According to r²SCAN on r²SCAN+rVV10 geometries, a surface Rh atom (bonded to 9 Rh, and to Pt of the adsorbate; level with the adsorbate-free surface's top heavy atom; one of 2 alike) beside intact adsorbed Pt(MeCp)Me3 on bare Rh(111) slab (surface concentration Γ = 1.01 nm⁻²) (remark: partly dissociated, with a bond stretched by over 18%) has a Bader charge of Rh (ground state) of -0.07 e, a Bader charge of Rh (with the core hole, counting its charge) of -0.18 e and a range of the initial-state Rh 3d5/2 shifts over the like atoms (highest less lowest) of 0.23 eV.